Calculated properties

PBEsol predicts that layered hexagonal (held flat) GaN with Mg on 25% of the cation sites and W on 8.33% of the cation sites (stress-free, one quasi-random Ga32Mg12W4N48 cell) (remark: not checked against measurements) has an energy relative to the wurtzite phase of 239.5 meV per formula unit. rev-vdW-DF2 predicts that the elementary step CH₃CH₂OH* → CH₂CH₂OH* + H* on F-covered Ru(0001) with 11.8 preadsorbed F atoms per nm² (1.02 nm² cell) (remark: not checked against measurements) has a reaction energy at infinite separation of the adsorbed species of 1.45 eV. B3LYP-D4/C-PCM predicts that the second transition state in the aqueous cleavage of the Si-C bond of Si(OH)3-CH2F (a cluster model of a low-k film, as made or after a plasma) by HF2⁻ (3 further explicit waters, etchant at 1 mol/L, associative path; at this point: Si-C breaks and H transfer) has a r(Si–C_leaving) of 2.344 Å and an imaginary frequency (absolute value) of 701 cm⁻¹. TASK on r²SCAN+rVV10 geometries predicts that HfS₂ (P-3m1) with 11.1% of the Hf sites occupied by Ta (1.7×10²¹ cm⁻³) (bulk layered crystal, periodic array of neutral dopants, at the undoped r2SCAN+rVV10 lattice, no spin-orbit coupling) (remark: not checked against measurements; its carriers are neither clearly free nor bound; the conduction band edge is ill-defined) has a shift of the lowest majority-spin component of the split CBM relative to the undoped CBM of -0.507 eV, a spectral weight (lowest level of the split CB edge, majority spin) of 66 %, a doping-induced shift of the second-lowest majority-spin CBM sublevel of 0.365 eV and a w2 of the split conduction band minimum (majority spin) of 32 %. r²SCAN gives migration of the Ar interstitial in cuprite (Cu₂O) (path: the lowest for long-range travel, charge 0) (remark: a rival form or path lies close; an unconfirmed saddle; depends on the cell's size; not checked against measurements) a diffusion barrier at +1.5% volume change under isotropic (hydrostatic) strain of 0.261 eV, a migration energy at +2% biaxial strain in the (001) plane for the most favorable orientation of 0.018 eV, an activation energy for migration in the most favorable orientation, uniaxially stressed along [110] to -1% strain of 0.066 eV and an activation energy for migration in the most favorable orientation, uniaxially stressed along [110] to +1% strain of 0.048 eV. r²SCAN predicts that substitutional Zn on the Ga site at the P core of the Lomer edge dislocation in GaP (F-43m, cubic) (Burgers vector 1/2⟨110⟩, line along ⟨110⟩, glide plane (001), core structure: 5/7 ring, one defect per 15.4 Å of line) (remark: this method missed its lab check in Si; includes the potential of a charged line, which depends on the cell; the crystal between the cell's cores is strongly sheared) has a binding energy to the dislocation (positive = attractive) at a Fermi level 0.34 eV above the VBM of 0.77 eV and a binding energy to the dislocation (positive = attractive) at a Fermi level 1.14 eV above the VBM of 0.77 eV. transition-state theory with Eckart tunneling on ωB97M-V//ωB97X-D3(BJ) gives the vapor-phase protonolysis of Zr(N(CH₃)₂)4 with CH₃OH, yielding Zr(N(CH₃)₂)3(CH₃O) + HN(CH₃)₂ (remark: this method missed its lab check on rates; overstated, as the saddle lies below the reactants) a log10 rate constant (cm3 molecule-1 s-1, 100 °C, high-P limit) of -10.1, a log10 rate constant (cm3 molecule-1 s-1, 200 °C, high-P limit) of -11.0, a log10 rate constant (cm3 molecule-1 s-1, 300 °C, high-P limit) of -11.6 and a log10 rate constant (cm3 molecule-1 s-1, 400 °C, high-P limit) of -12.0. LAK on r²SCAN geometries gives a Ga atom (bonded to 4 O at 1.85 to 1.88 Å) in amorphous In-Ga-O with In:Ga = 1:2 (defect-free, quenched sample 5) (remark: such values missed their lab check; a learned potential made the glass) a gallium-71 quadrupolar coupling C_Q of -12.1 MHz. r²SCAN with semicore states predicts that an O atom (bonded to 3 Ga and 1 Zn at 1.95 to 2.02 Å) in a-InGaZnO (In:Ga:Zn = 1:4:1) (defect-free, quenched sample 6) (remark: such values missed their lab check; a learned potential made the glass) has a C_Q(¹⁷O) of -1.96 MHz. r²SCAN+rVV10 predicts that a freestanding (111)-oriented Hf₀.₅Zr₀.₅O₂ thin film 6 cation layers thick, cut from the ferroelectric orthorhombic Pca2_1 phase (polar axis c, Hf and Zr in alternate planes, with 1 × (OH⁻ added on the positive face and H⁺ added on the negative face), doped with 1 La for Hf and 1 interstitial H per 45 Å² cell, dopants in the middle layers) (remark: not checked against measurements) has a dopant-induced mean bond-vector change of cation layer 1 (layers counted from the polarization's positive face) of 0.01 Å, a dopant-induced mean bond-vector change of cation layer 2 (layers counted from the polarization's positive face) of 0.02 Å, a dopant-induced mean bond-vector change of cation layer 3 (layers counted from the polarization's positive face) of 0.10 Å, a dopant-induced mean bond-vector change of cation layer 4 (layers counted from the polarization's positive face) of 0.22 Å, a dopant-induced mean bond-vector change of cation layer 5 (layers counted from the polarization's positive face) of 0.07 Å and a dopant-induced mean bond-vector change of cation layer 6 (layers counted from the polarization's positive face) of 0.02 Å. r²SCAN predicts that an O atom (bonded to 1 In and 3 Zn; 3.21 Å from the defect) at interstitial H (charge -1; as a hydroxyl; nearest metals Zn at 2.3 Å, Zn at 2.5 Å, Zn at 2.7 Å, In at 2.7 Å and In at 2.7 Å) in amorphous In-Zn-O with In:Zn = 1:3 (remark: not checked against measurements; a learned potential made the glass; it may ionize in a larger cell; metals trap two of the electrons, and in HSE06 such forms are almost never as stable as charge +1; without the cell's charged background, about 0.2 eV higher per unit of positive charge; with the core hole its sign may differ) has an initial-state O 1s binding energy relative to the average for oxygen in the defect-free film of -0.28 eV and a ΔEB(O 1s, initial state) with respect to the same site in the defect-free cell of -0.51 eV. optB86b-vdW on r²SCAN geometries predicts that vacancy-assisted Cd migration in CTa (Fm-3m, cubic) (on C's site, paired with a vacancy of C) (remark: not checked against measurements; activation energies built on it missed their lab check) has an activation energy for migration in three dimensions of 3.14 eV and an energy of the highest solute–vacancy exchange transition state above the lowest-energy solute–vacancy pair of 3.05 eV. DD-PBE0 on HSE06 geometries predicts that the Y_Al-C_O associate in sapphire (Al₂O₃) (charge +3, spin 1/2, about C1 symmetry, nucleus: Al with 5 O at 1.83 to 1.99 Å and 1 C at 2.19 Å, 2.19 Å from the atom with the most spin) has a ²⁷Al quadrupolar coupling constant of 5.51 MHz and a Voronoi spin population of the atom of 0.021 electrons. harmonic transition-state theory on r²SCAN+rVV10//rev-vdW-DF2 gives HCHO* dissociation to HCO* + H* on CO/Mo(110) with 12.5 CO species/nm² (1.12 nm² cell) (remark: the same calculation in rev-vdW-DF2 missed its lab check on clean surfaces' barriers; the barrier may be too high, as the path starts above the reactants' lowest state) a log10 k_fwd (s⁻¹) at 200 °C of 8.7, a log10 k_fwd (s⁻¹) at 300 °C of 9.5, a log10 k_fwd (s⁻¹) at 400 °C of 10.1 and a lg(k_rev/s⁻¹) at 300 °C, site-normalised, unit coverages of 3.2. RPBE//r²SCAN+rVV10 predicts that the reaction HfH2* + 2 F* → HfH2F2(g) at the added Hf atom (originally bonded to 6 F) on HfF4(100) with one added HfF4 unit (1.52 nm² cell) (remark: not checked against measurements) has an E_des of the etch product of -0.14 eV. r²SCAN gives Clᵢ in NNb₂ (P-31m, trigonal) (most stable site, Cl takes a site of N and pushes that atom out, Cl next to 6 Nb and 1 N, host N displaced off the lattice sites) (remark: rough, from a coarse k-mesh) a relaxation volume ΔV_rel of 14.6 Å³. rev-vdW-DF2 with HSE06 band edges predicts that Sn on Si's site in Si2CN4 (Aea2) (with the pure elements as reservoirs) (remark: not converged with the cell's size; not checked against measurements) has a formation energy with the Fermi level at midgap of 3.97 eV and an energetically most favorable charge state, Fermi level halfway between VBM and CBM of 0.00 e. transition-state theory on RPBE gives a single Ge adatom on Fe(100) (remark: the same calculation in r2SCAN+rVV10 missed its lab check on barriers; the prefactor is assumed, and may be tenfold off) a rate constant kex(25 °C) per path for exchange with a surface atom of 0.035 s⁻¹, a rate constant kex(100 °C) per path for exchange with a surface atom of 23 s⁻¹, a rate constant kex(250 °C) per path for exchange with a surface atom of 36000 s⁻¹ and a rate constant kex(400 °C) per path for exchange with a surface atom of 2.2e+06 s⁻¹. HSE06 ΔSCF predicts that an added F atom (bonded to 2 Hf at 2.06 to 2.26 Å with an angle of 119°; 2.7 Å into the amorphous HfO2 from the interface) at an O vacancy with added 2 F (charge +2; 0.9 Å into the amorphous HfO2 from the interface) in a stack of all-amorphous HfO₂-on-InGaZnO₄ stack (remark: atoms' shifts narrowly missed their lab check; one small model of the interface; includes a wider rearrangement of the stack; atoms move off their sites) has a core-level F 1s binding energy (on a scale that puts the mean O 1s line of the amorphous HfO2 at 531 eV, calibrated to one measured line of each element) of 686.17 eV. r²SCAN gives Mo migration by the vacancy mechanism in PtAl2 (Fm-3m) (on Al's site, paired with a vacancy of Al) a QTAIM (Bader) net atomic charge of Mo at the saddle point of 0.68 e, a magnetic moment of Mo at the transition state of 2.01 Bohr magnetons, a defect relaxation volume in the saddle-point configuration of -1.1 Å³, a d_min(Mo-Pt) at the TS of 2.53 Å and a d_min(Mo-Al) at the TS of 2.76 Å. r²SCAN gives interstitial vanadium (V, which isn't a vacancy) in rutile SnO2 (P42/mnm) (in the lowest form on its migration path) (remark: not checked against measurements) a relaxation volume in charge state +3 with the Fermi level at the valence band maximum of 10.3 Å³ and a V_rel (q = +3, EF = CBM) of 36.0 Å³. r²SCAN gives polar orthorhombic ZrO₂ (space group 29) with cation-site La at 6.25% and compensating O vacancies on 1.56% of the O sublattice ((111) film at 0% biaxial strain, one quasi-random Zr30La2O63 cell, uniform polarization reversal with the polar and spacer layers swapping roles) (remark: the same calculation in r2SCAN+rVV10 missed its lab check; real films switch at far lower fields) a theoretical intrinsic coercivity from the steepest slope of the polarization-reversal path, forward of 7.9 MV/cm and an intrinsic switching field from the maximum slope of the energy path, backward of 2.7 MV/cm. r²SCAN+rVV10 gives the short-circuited W(110)/Pca2_1-Hf₀.₅Zr₀.₅O₂(001)/W(110) heterostructure (8 cation planes thick, ordered alloy, bcc W strained to fit the film, abrupt single-domain model, polarization counted from cubic fluorite, polarized from bottom to top, with one added H atom between cation planes 7 and 8 from the bottom, one per 79 Å², neutral cell, planes counted from the interface that the polarization points away from) (remark: not checked against measurements) a ΔE_band relative to EF at cation plane no. 1 (defective − defect-free) of -0.03 eV, a ΔE_band relative to EF at cation plane no. 2 (defective − defect-free) of -0.08 eV, a ΔE_band relative to EF at cation plane no. 3 (defective − defect-free) of -0.12 eV, a ΔE_band relative to EF at cation plane no. 4 (defective − defect-free) of -0.16 eV, a ΔE_band relative to EF at cation plane no. 5 (defective − defect-free) of -0.21 eV and a ΔE_band relative to EF at cation plane no. 6 (defective − defect-free) of -0.26 eV. DD-r²SCAN gives the Hᵢ-Ge_C associate in diamond (C) (net spin 0 μB at charge +1 and 1 μB at charge 0) (remark: it has rearranged away from the named sites; the pair isn't bound at some charges; such values missed their lab check) a lattice relaxation energy in charge state +1, starting from the relaxed structure of charge state 0 of 0.17 eV, a mean number of phonons emitted (Huang–Rhys factor) on relaxing in charge state +1 from the charge 0 geometry of 2.8, a ħω_eff, charge state q = +1, along the +1/0 configuration coordinate of 63 meV, a lattice relaxation energy in charge state 0, starting from the relaxed structure of charge state +1 of 0.52 eV, a mean number of phonons emitted (Huang–Rhys factor) on relaxing in charge state 0 from the charge +1 geometry of 5.2 and a ħω_eff, charge state q = 0, along the +1/0 configuration coordinate of 101 meV.